Simulation summary

MACE-MPA-0 (machine-learned potential) predicts that a neutral Fe-on-Sn antisite in Ru2FeSn (Fm-3m) (32-atom cell, from the pure elements) has an energy of formation of 1.0 eV. PET-OMAD-S (machine-learned potential) gives neutral Sb_As in Ga₂AlAsSb₂ (Imm2) (30-atom cell, from the pure elements) an energy of formation of 0.4 eV. PET-MAD-S 1.6+D3(BJ) (machine-learned potential) predicts that neutral V_Se in MoSSe (P6̄m2) (24-atom cell, from the pure elements) has an energy of formation of 2.8 eV. r²SCAN+D3(BJ)+SOC gives neutral Se_S (site 2 of 2) in Cu₂In₂S₃Se (C2) (32-atom cell, from the pure elements) (remark: doubtful: it includes the strain energy of another functional's geometry) an energy of formation of 0.4 eV. SevenNet-0 (machine-learned potential) predicts that a neutral Ga vacancy (next to 1 S and 3 Te) in Ga2Te2S (Cc) (40-atom cell, from the pure elements) has an energy of formation of 1.3 eV. PET-OMat-S+D3(BJ) (machine-learned potential) predicts that a neutral Al-on-As antisite in Al5P4As (I-4) (40-atom cell, from the pure elements) has an energy of formation of 3.9 eV. PET-OMAD-S (machine-learned potential) predicts that a neutral S vacancy in Hf2S (P63/mmc) (24-atom cell, Hf-rich) has an energy of formation of 1.0 eV. PET-OMat-S+D3(BJ) (machine-learned potential) gives a neutral Al-on-In antisite (site 2 of 5) in In5AlN6 (P3m1) (36-atom cell, from the pure elements) an energy of formation of -2.8 eV.